Sr2PbAl3Ge3H3 (space group R3) / GGA-PBEsol (remark: doubtful: the gap is so narrow that the bands may be inverted) / conduction-band effective mass: 0.25 m₀
rhombohedral Sc₂GaAlO₆ (space group R3, no. 146) / GGA-PBE / conduction-band effective mass: 0.77 m₀
orthorhombic Y₃NbO₇ (space group Cmcm, no. 63) / GGA-PBE (remark: doubtful) / conduction-band effective mass: 1.63 m₀
hexagonal BN (space group P6̄m2, no. 187), ultrathin sheet, 3L / rev-vdW-DF2 (remark: doubtful) / conduction-band effective mass: 0.52 m₀
hexagonal MoSeTe (space group P6₃mc, no. 186) / DFT-LDA / conduction-band effective mass: 0.51 m₀
monoclinic InBiSb₂Se₂Te₄ (space group Pm, no. 6) / r²SCAN (remark: doubtful: the gap is so narrow that the bands may be inverted) / conduction-band effective mass: 0.29 m₀
rhombohedral Sn₃S₂Se₄ (space group R3, no. 146), ultrathin sheet, layer count 1 / PBE+D3(BJ) / conduction-band effective mass: 0.34 m₀
PbCd4Se5 (space group Imm2) / GGA-PBE / conduction-band effective mass: 0.67 m₀
monoclinic Hf₂SnSiO₈ (space group Pm, no. 6) / GGA-PBEsol / conduction-band effective mass: 0.43 m₀
Be6TeS5 (space group Cm) / GGA-PBEsol (remark: doubtful) / conduction-band effective mass: 0.35 m₀
monoclinic MoW₂Se₃Te₃ (space group Cm, no. 8) / r²SCAN+D3(BJ) (remark: doubtful) / conduction-band effective mass: 0.55 m₀
Sn3GeSi4C8 (space group R3m) / mBJ / conduction-band effective mass: 0.35 m₀
rock-salt MgS (space group Fm-3m) / DFT-LDA / conduction-band effective mass: 0.32 m₀
monoclinic BiSb₃Se₄Te₂ (space group Pm, no. 6) / PBE+D3(BJ) (remark: doubtful: the gap is so narrow that the bands may be inverted) / conduction-band effective mass: 0.12 m₀
monoclinic YScTa₂O₈ (space group P2, no. 3) / r²SCAN+D3(BJ)-ATM (remark: doubtful) / conduction-band effective mass: 1.79 m₀
monoclinic Sn₂GeN₄ (space group P2₁/m, no. 11) / GGA-PBE / conduction-band effective mass: 0.13 m₀
ZnSc₂S₄ thiospinel / GGA-PBEsol / conduction-band effective mass: 0.24 m₀
cubic BAs (space group F4̄3m, no. 216) / r²SCAN / conduction-band effective mass: 0.29 m₀
triclinic MnS₂ (space group P1̄, no. 2) / r²SCAN+D3(BJ) (remark: doubtful) / conduction-band effective mass: 4.60 m₀
orthorhombic In₂BrI (space group Amm2, no. 38) / GGA-PBEsol / conduction-band effective mass: 0.18 m₀
monoclinic Na₃In₂CoO₆ (space group C2/m, no. 12) / GGA-PBEsol (remark: doubtful) / conduction-band effective mass: 4.03 m₀
rhombohedral Rb₂LiInCl₆ (space group R3̄m, no. 166) / vdW-DF / conduction-band effective mass: 0.80 m₀
orthorhombic Zn₂SiO₄ (space group Pbam, no. 55) / GGA-PBEsol / conduction-band effective mass: 0.28 m₀
Li4GeSiS6 (space group Cm) / GGA-PBEsol / conduction-band effective mass: 0.76 m₀
trigonal Cs₃Sn₂PbBr₉ (space group P3̄m1, no. 164) / GGA-PBE / conduction-band effective mass: 0.18 m₀
monoclinic InAlGaN₃ (space group Cc, no. 9) / GGA-PBEsol / conduction-band effective mass: 0.18 m₀
tetragonal Mg₂SnSiP₄ (space group I4̄, no. 82) / GGA-PBE / conduction-band effective mass: 0.51 m₀
cubic YF₃ (space group Pm3̄m, no. 221) / GGA-PBEsol / conduction-band effective mass: 0.65 m₀
HfSSe (space group C2/m), sheet, 1 layer / r²SCAN+D3(BJ) / conduction-band effective mass: 0.36 m₀
hexagonal BP (space group P6₃/mmc, no. 194), ultrathin sheet, 2L / SCAN / conduction-band effective mass: 0.11 m₀
triclinic Ge₂Se₃S (space group P1, no. 1) / DFT-LDA / conduction-band effective mass: 1.12 m₀
ilmenite CdSnO₃ (space group R3̄, no. 148) / r²SCAN / conduction-band effective mass: 0.20 m₀